Calculated properties

single layer of SnS-type GeSe, at +2% biaxial strain, in a form with the polar displacement turned along the zigzag axis, on the polar form's lattice by LDA (remark: not checked against measurements) -> relative energy (polar phase set to zero) 31.99 meV per 4-atom cell
single-layer SnS sheet with the SnS-type lattice, at -1% biaxial strain, in a form with no polar shift, on the polar form's lattice by PBEsol (remark: not checked against measurements) -> relative energy (polar phase set to zero) 0.18 meV per 4-atom cell
an SnS-type monolayer of SnTe, at -2% strain along the zigzag axis with the other axis held, in a form with no polar shift, on the polar form's lattice by PBEsol (remark: not checked against measurements; it has no polar well) -> relative energy (polar phase set to zero) 0.00 meV per 4-atom cell
an SnS-type monolayer of GeS, at +4% strain along the armchair axis with the other axis held, in a form with no polar shift, on the polar form's lattice by LDA (remark: not checked against measurements) -> relative energy (polar phase set to zero) 180.32 meV per 4-atom cell